First-principles data

* gaseous Ni(OH)(dmap)⁻, doublet, anion of: (1-dimethylamino-2-propoxo)(hydroxo)nickel: ωB97X-D3(BJ) Hirshfeld charge of the nickel atom -0.04 e, Hirshfeld (stockholder) charge of coordinated OH -0.46 e, Hirshfeld charge on the 1-dimethylamino-2-propoxo ligand -0.51 e, Ni Hirshfeld spin population 0.94, Hirshfeld ρs(OH ligand) 0.02, Hirshfeld spin population on the 1-dimethylamino-2-propoxo ligand 0.04